Simulation summary

PET-OMat-S (machine-learned potential) run on MgAu₅Cu₄ in No. 123 finished: c11 = 123.7 GPa, c12 = 123.9 GPa, c13 = 117.2 GPa, c33 = 130.2 GPa, c44 = 57.48 GPa
LDA run on InGa3AsPSb2 in I212121 (remark: doubtful: it includes the strain energy of another functional's geometry) finished: mixing energy relative to InGa₃P₂Sb₂ and InGa₃As₂Sb₂ in the P-4m2 structure = -0.179 meV atom⁻¹
PBEsol run on InGaB₂P₄ in No. 38, neutral native gallium interstitial, 32 atoms/cell finished: theoretical occupied-unoccupied gap = 0.000 eV
HSE06 run on Nb₅Te₄ in No. 87, cadmium substitutional on niobium (12-fold site), substituted fraction x = 1/15 finished: mean density of states in a window of roughly ±0.4 eV centred on E_F = 0.510 states/eV per atom
PBEsol run on Ti₂Ag in No. 10 finished: mean density of states in a window of roughly ±0.4 eV centred on E_F = 1.529 states/eV per atom, spin polarization near E_F = 3.77 %, largest on-site spin moment = 0.331 μ_B
LDA run on GaAl₃BAs₅ in No. 44, (010) face, t_film = 7.7 Å (remark: doubtful: it includes the strain energy of another functional's geometry) finished: surface energy per unit area = 0.9 J/m^2
BEEF-vdW run on HfTi₂Ni₂Si₃ in No. 6, neutral antisite nickel on the titanium sublattice (9-fold site), 32-atom cell, μ_i = μ_i(pure element) (remark: doubtful: it includes the strain energy of another functional's geometry) finished: ΔE_f = 0.9 eV
sX-LDA run on ScTaS4 in P2/m, sheet, 3 layers (remark: doubtful: this k-mesh is coarse for a metal) finished: CBM depth below vacuum = 6.3 eV